Computed values

When Na$_{10}$CaIn$_8$TiS$_{20}$ (P2, No. 3) is calculated with HSE06, the atomic volume is 20.8 Å^3/atom.
When Hf$_2$GeO$_6$ (P$\bar{1}$, No. 2) is calculated with r2SCAN, the atomic volume is 10.6 Å^3/atom.
We ran HSE06 on TaOI$_2$Br (C2/m, No. 12) and found that its calculated min. direct gap is 1.97 eV.
We ran r2SCAN on kappa-Al$_2$O$_3$ and found that its formation energy from the elements is -3.28 eV per atom. Experiment gives it a formation enthalpy of -1662.3 kJ/mol (κ, 298.15 K).
When Li$_2$RuNbO$_6$ (P2/c, No. 13) is calculated with r2SCAN, the ρ is 4.71 g/cc, the energy relative to the most stable decomposition products is 31 meV atom⁻¹ and the cohesion energy is 5.40 eV per atom.
When the (01-12) surface of ScNiBe2 (R-3m) (no spin) is calculated with r2SCAN, the surface energy γ is 1.85 J m⁻².
We ran r2SCAN on BaMgO2 (Pnma) and found that its formation energy from the elements is -2.77 eV per atom.
When NbBe$_{12}$ (Cmcm, No. 63) is calculated with r2SCAN, the formation energy from the elements is -0.16 eV per atom. Experimentally, NbBe12 (I4/mmm) has a formation enthalpy of -125.52 kJ/mol, or -0.10007 eV/atom (298.15 K).